Calculated properties

Q: What does DFT-r2SCAN give for rhombohedral ZnTiN2 [R-3m]?
A: The relative energy of the chalcopyrite form is -101 meV per atom.

Task: estimate the SCAN result for rhombohedral Be2NH [R-3m] (type: chalcopyrite).
Answer: relative energy of the chalcopyrite form 131 meV per atom